PET-OMat-S (machine-learned potential) gives the scandium thallium carbide Sc3TlC (Pm-3m, no. 221) a bulk modulus of 94 GPa. PET-MAD-S 1.6 (machine-learned potential) gives the rhenium molybdenum oxide ReMoO6 (P2_1/m, no. 11) a bulk modulus of 177 GPa. revPBE predicts that zincblende magnesium sulfide has a bulk modulus of 52 GPa. Experimentally, MgS (Fm-3m) has a bulk modulus of 78.9 GPa. MACE-MPA-0 (machine-learned potential) predicts that the Cu-Pt-Ni-Al compound Cu2PtNiAl4 (P4/mmm, no. 123) has a bulk modulus of 152 GPa. PBEsol predicts that the magnesium beryllium selenide MgBeSe2 (R-3m, no. 166) has a bulk modulus of 78 GPa. PET-MAD-S 1.6 (machine-learned potential) gives InAl6Sb5As2 (Imm2, no. 44) a bulk modulus of 54 GPa. PBE predicts that L12 Pt3Zn (Pm-3m) has a bulk modulus of 215 GPa. MACE-MPA-0 (machine-learned potential) gives the Li-Rh-Hg-Pb compound Li4Rh2HgPb (R3m, no. 160) a bulk modulus of 66 GPa. SevenNet-l3i5 (machine-learned potential) predicts that CrMoN2 (P-3m1) has a bulk modulus of 277 GPa. MACE-MPA-0 (machine-learned potential) predicts that the mercury zinc sulfide HgZnS2 (R3m, no. 160) has a bulk modulus of 57 GPa. PET-OMat-S (machine-learned potential) gives the lead gallium vanadium oxide Pb2GaVO6 (P4/mmm, no. 123) a bulk modulus of 152 GPa. GFN1-xTB (tight binding) predicts that the indium gallium aluminum phosphide In2Ga3AlP6 (Cm, no. 8) has a bulk modulus of 72 GPa. PW91 gives fcc platinum a bulk modulus of 246 GPa. Experimentally, it has a bulk modulus of 282.7 GPa (fcc, 298 K, derived from single-crystal elastic constants). LDA predicts that B2NP (P-6m2) has a bulk modulus of 95 GPa. PBEsol gives the copper indium scandium oxide Cu2InScO4 (P-3m1, no. 164) a bulk modulus of 145 GPa. PET-OMat-S (machine-learned potential) predicts that the Ni-Cu-Au-Sn compound NiCu2AuSn2 (I4mm, no. 107) has a bulk modulus of 101 GPa.